Computed values

When cubic Tl<sub>3</sub>CuI<sub>4</sub> (#217) is calculated with r²SCAN+rVV10, the ΔE<sub>f</sub> is -0.55 eV per atom.
When As2O3Te2Cl8 (I-4) is calculated with r²SCAN+rVV10, the ΔE<sub>f</sub> is -0.94 eV per atom.